Computed values

| Crystal | System | Functional | Remark | Result |
|---|---|---|---|---|
| reaction Mo((CH3)3CN)2Cl2* + Zn(C2H5)* → Mo((CH3)3CN)2Cl* + Zn(C2H5)Cl* on Mo(110) | - | harmonic transition-state theory on r2SCAN+rVV10//rev-vdW-DF2 | the same calculation in rev-vdW-DF2 missed its lab check on barriers; the barrier may be far too high, as the path may not begin at the reactant's lowest pose; only an estimate, as no saddle converged; a reactant or product has no intact minimum | common logarithm of the rate constant of the forward reaction in s⁻¹ per site, at 200 °C and unit coverages 6.3; common logarithm of the rate constant of the forward reaction in s⁻¹ per site, at 300 °C and unit coverages 7.2; common logarithm of the rate constant of the forward reaction in s⁻¹ per site, at 400 °C and unit coverages 7.9 |
| reaction Ru(tmm)(CO)3* → Ru(CH2C(CH)CH2)(CO)3* + H* on Ru(0001) precovered with 10.1 O per nm² | 1.59 nm² cell, tmm: trimethylenemethane | harmonic transition-state theory on r2SCAN+rVV10//rev-vdW-DF2 | the same calculation in rev-vdW-DF2 missed its lab check on clean surfaces' barriers; may be too fast, as any rise to the separated fragments isn't counted | log10(k1/s⁻¹), forward step, T = 200 °C 3.7; log10(k1/s⁻¹), forward step, T = 300 °C 5.3; log10(k1/s⁻¹), forward step, T = 400 °C 6.4; common logarithm of the reaction probability per surface collision from the gas phase at 300 °C, layer blocking not included 0.0 |